Calculated properties

compound & space group & method & energy of formation [eV/atom] \\
\hline
C$_{3}$Si$_{2}$Ti & P6$_{3}$mc & TPSS & -0.23 \\